DFT results

hydroxylated (101) face of α-cristobalite (SiO2) bearing 4.9 Q³ silanols per nm², etch step (*O)2SiF2 + COF2(g) → (*O)SiF3 + *OCOF (COF2 breaking the Si-O back bond; once the site has reacted with 1 HF), 1.63 nm² cell / r2SCAN+rVV10 / length of the new silicon–fluorine bond in the reaction product: 1.57 Å / length of the new oxygen–carbon bond in the reaction product: 1.33 Å
Si(111) with one H on each top Si atom, etch step (*Si)3Si• + HF(g) → (*Si)3SiF + H(g) (the dangling bond taking F from HF), 1.15 nm² cell / r2SCAN+rVV10 / r(Si–F) for the newly formed bond, product: 1.62 Å